DFT results

Within r2SCAN+rVV10, C₁₄H₁₄CuN₄O₆ [P-1] is found to have a Cu-site Vzz of -18.1 ×10²¹ V/m², an asymmetry parameter η of the Cu EFG tensor of 0.48, a magnitude of e²qQ/h at the Cu site of 96.5 MHz and a highest-frequency Cu NQR line of 50.0 MHz.

Within r2SCAN, iridium(III) sulfate [R-3] is found to have a mean Ir Bader volume of 13.6 Å³, a mean S Bader volume of 3.5 Å³ and a mean O Bader volume of 14.0 Å³.

Within r2SCAN, intermetallic Y₈MgAg₂ [C2/m] is found to have a calculated E_gap of 0.0 eV.

Within r2SCAN, intermetallic Sr₂Ni₅Zn₁₂ [R-3m] is found to have a bare intraband plasma frequency ħω_p of 3.74 eV, a lowest bare plasma energy over all polarisations of 3.08 eV, a lowest plasmon energy ħω_pl of 12.28 eV, a −ε1/ε2 at 633 nm of 0.41, a solar absorptance of an opaque sample of 35 % and a T_vis of a 10 nm film of 29 %.

Ag3HS2 [R-3m] was studied in r2SCAN + spin-orbit coupling, where its energy separation of the spin-split valence bands equals 0.00 meV, its valence-band spin-splitting constant equals 0.00 eV Å, its SOC-induced conduction-band spin splitting equals 0.00 meV and its spin-splitting parameter α of the conduction band equals 0.00 eV Å.

ordered FrBr₀.₅Cl₀.₅ [R-3m] was studied in r2SCAN + spin-orbit coupling, where its energy separation of the spin-split valence bands equals 0.00 meV, its valence-band spin-splitting constant equals 0.00 eV Å, its SOC-induced conduction-band spin splitting equals 0.00 meV and its spin-splitting parameter α of the conduction band equals 0.00 eV Å.

Within HSE06, C₁₃H₁₀BrNO [P2₁] is found to have a calculated smallest direct gap of 3.23 eV and a calculated E_gap with SO coupling of 3.06 eV.

Within r2SCAN, intermetallic Ca₂Ni₅Ga₄ [Fmmm] is found to have an Im ε_inter at ħω = 0.5 eV of 95, an Im ε_inter at ħω = 0.75 eV of 57, an Im ε_inter at ħω = 1 eV of 34, an Im ε_inter at ħω = 1.25 eV of 19, an Im ε_inter at ħω = 1.5 eV of 16 and an Im ε_inter at ħω = 2 eV of 13.

Within r2SCAN, Ho₇Au₂Te₂ (holmium gold telluride) [C2/m] is found to have an Im ε_inter at ħω = 0.5 eV of 38, an Im ε_inter at ħω = 0.75 eV of 27, an Im ε_inter at ħω = 1 eV of 24, an Im ε_inter at ħω = 1.25 eV of 25, an Im ε_inter at ħω = 1.5 eV of 20 and an Im ε_inter at ħω = 2 eV of 13.

β-cadmium metaphosphate was studied in HSE06, where its calculated E_gap equals 5.8 eV.

C₁₁H₁₃NO₄ [P-1] was studied in HSE06, where its calculated E_gap equals 3.9 eV.

Within r2SCAN, orthorhombic AlNbTi₂ is found to have a CIE L* of 79, a color coordinate a* of 0.00, a color parameter b* of 1 and a chroma (C*ab) of 1.

Within r2SCAN, Sr₃Ni₇B₂ (strontium nickel boride) [R-3m] is found to have an E_f of -0.2 eV per atom.

Within r2SCAN+rVV10, C₂₀H₂₄Cl₂N₈Ru [I4] is found to have a bulk modulus divided by modulus of rigidity of 3.21, a speed of longitudinal sound waves of 3.15 km/s, a transverse sound velocity of 1.48 km/s, an average speed of sound of 1.66 km/s, a T_Debye of 230 K and a minimum lattice contribution to the thermal conductivity of 0.74 W/mK.

Within r2SCAN, intermetallic Ca₂Mg₃Pd₄ [Cmce] is found to have a real part of the relative permittivity at 633 nm of -9.5 and an absorptive part ε2 of the complex permittivity for 633 nm light of 11.

HgGeS₃ [P-1] was studied in r2SCAN+rVV10, where its Hg 5d orbital occupancy per atom equals 9.9, its centroid of the occupied Hg 5d PDOS (E_VBM = 0) equals -6.33 eV, its Ge 4s orbital occupancy per atom equals 1.2, its centroid of the occupied Ge 4s PDOS (E_VBM = 0) equals -9.95 eV, its Ge 4p orbital occupancy per atom equals 2.2 and its S 3p orbital occupancy per atom equals 4.6.

Within r2SCAN, Hf3Ti2In [Cmmm] is found to have a DOS at the Fermi level (SOC included) of 0.70 per eV per atom.

Within r2SCAN, intermetallic Sc₆Ru₅ [Immm] is found to have a CIE L* of 72, a color coordinate a* of 0.00, a color parameter b* of 0.00 and a chroma (C*ab) of 0.00.

Within r2SCAN, Cu₂MnZrS₄ (copper manganese zirconium sulfide) [I-42m] is found to have an ab-plane hole mass of 2.4 mₑ and a mh* (∥ c) of 3.2 mₑ.

Within r2SCAN, intermetallic YPd₃Al₂ [P6/mmm] is found to have a real part of the relative permittivity at 633 nm of -6.3 and an absorptive part ε2 of the complex permittivity for 633 nm light of 11.

Ba4CaLa3Te8 [R-3m] was studied in r2SCAN+rVV10, where its absorption cross section per particle volume (C_abs/V) for a small sphere immersed in water, 400 to 700 nm equals 3.3 μm²/μm³ and its absorption cross section per particle volume (C_abs/V) for a small sphere immersed in water, 700 to 1350 nm equals 20 μm²/μm³.

Within r2SCAN, wurtzite aluminium phosphide [P6₃mc] is found to have a mean net atomic charge of Al from Bader analysis of 2.19 e and a mean net atomic charge of P from Bader analysis of -2.19 e.

AcNpO₆H₂ [P-1] was studied in r2SCAN, where its Np 5f orbital occupancy per atom equals 3.5, its centroid of the occupied Np 5f PDOS (E_VBM = 0) equals -1.96 eV, its O 2p orbital occupancy per atom equals 4.5, its centroid of the occupied O 2p PDOS (E_VBM = 0) equals -2.18 eV, its H 1s orbital occupancy per atom equals 0.3 and its centroid of the occupied H 1s PDOS (E_VBM = 0) equals -5.20 eV.

Within r2SCAN+rVV10, CsNaLiSb [P21/m] is found to have an E(VB) − E(VB−1) of 0.19 eV.